DFT results

Task: estimate the r²SCAN result for Hf2ZnAl3 in P63/mmc, #194.
Answer: shear modulus 99.9 GPa, Young's modulus 237 GPa, Poisson ratio 0.19, density 8.29 g/cm³, hydrostatic bulk modulus 127 GPa and universal anisotropy index 0.02

Task: estimate the r²SCAN result for SrMg4In8 in I4/mmm, #139.
Answer: shear modulus 13.7 GPa, Young's modulus 37.0 GPa, Poisson ratio 0.35, density 5.59 g/cm³, hydrostatic bulk modulus 42.0 GPa and universal anisotropy index 0.06

Task: estimate the r²SCAN result for Sr3Pd2Si4 in C2/m.
Answer: shear modulus 39.5 GPa, Young's modulus 99.8 GPa, Poisson ratio 0.26, density 4.64 g/cm³, hydrostatic bulk modulus 68.2 GPa and universal anisotropy index 0.39

Task: estimate the r²SCAN result for Ca5PdAg4 in P4/mmm.
Answer: shear modulus 19.1 GPa, Young's modulus 49.9 GPa, Poisson ratio 0.31, density 5.06 g/cm³, hydrostatic bulk modulus 43.9 GPa and universal anisotropy index 0.10

Task: estimate the r²SCAN result for La4Y5Sc2 in C2/m, #12.
Answer: shear modulus 14.6 GPa, Young's modulus 38.4 GPa, Poisson ratio 0.31, density 4.90 g/cm³, hydrostatic bulk modulus 33.6 GPa and universal anisotropy index 3.8

Q: What does r²SCAN give for La3RuPt2Sn3 in P-62m, #189?
A: The shear modulus is 41.4 GPa, the Young's modulus is 109 GPa, the Poisson ratio is 0.32, the density is 9.88 g/cm³, the hydrostatic bulk modulus is 100 GPa and the universal anisotropy index is 0.08.

Q: What does r2SCAN+rVV10 give for CH3O3PSn in P21/c, #14?
A: The shear modulus is 11.9 GPa, the Young's modulus is 29.3 GPa, the Poisson ratio is 0.23, the density is 3.19 g/cm³, the hydrostatic bulk modulus is 16.6 GPa and the universal anisotropy index is 1.6.

Q: What does r2SCAN+U give for CrOF in P21/c?
A: The shear modulus is 78.5 GPa, the Young's modulus is 203 GPa, the Poisson ratio is 0.29, the density is 4.63 g/cm³, the hydrostatic bulk modulus is 163 GPa and the universal anisotropy index is 0.58.

Q: What does r²SCAN give for ZrNiRhAu in Pmmm, #47?
A: The shear modulus is 89.5 GPa, the Young's modulus is 233 GPa, the Poisson ratio is 0.30, the density is 12.2 g/cm³, the hydrostatic bulk modulus is 197 GPa and the universal anisotropy index is 0.27.

Q: What does r²SCAN give for LiNb4O6 in Pmmm, #47?
A: The shear modulus is 95.0 GPa, the Young's modulus is 245 GPa, the Poisson ratio is 0.29, the density is 5.59 g/cm³, the hydrostatic bulk modulus is 193 GPa and the universal anisotropy index is 2.0.

Q: What does r²SCAN give for Au2In3 in P63/mmc, #194?
A: The shear modulus is 20.0 GPa, the Young's modulus is 55.3 GPa, the Poisson ratio is 0.38, the density is 10.6 g/cm³, the hydrostatic bulk modulus is 76.0 GPa and the universal anisotropy index is 0.82.

Q: What does r²SCAN give for Ti8C3P2N3 in P-3m1?
A: The shear modulus is 164 GPa, the Young's modulus is 399 GPa, the Poisson ratio is 0.22, the density is 4.92 g/cm³, the hydrostatic bulk modulus is 234 GPa and the universal anisotropy index is 0.10.

Task: estimate the r2SCAN+rVV10 result for Sr2AuAl in R3m.
Answer: shear modulus 10.4 GPa, Young's modulus 27.2 GPa, Poisson ratio 0.31, density 4.72 g/cm³, hydrostatic bulk modulus 20.9 GPa and universal anisotropy index 2.1

Task: estimate the r²SCAN result for CrMnAs in P4/nmm, #129.
Answer: shear modulus 38.5 GPa, Young's modulus 98.3 GPa, Poisson ratio 0.28, density 6.25 g/cm³, hydrostatic bulk modulus 71.2 GPa and universal anisotropy index 0.38

Q: What does r2SCAN+U give for BaYCuCoO5 in P4/nmm, #129?
A: The shear modulus is 67.0 GPa, the Young's modulus is 173 GPa, the Poisson ratio is 0.29, the density is 6.29 g/cm³, the hydrostatic bulk modulus is 129 GPa and the universal anisotropy index is 1.0.

Task: estimate the r²SCAN result for HoRhGe2 in Immm, #71.
Answer: shear modulus 53.2 GPa, Young's modulus 140 GPa, Poisson ratio 0.31, density 9.23 g/cm³, hydrostatic bulk modulus 125 GPa and universal anisotropy index 0.56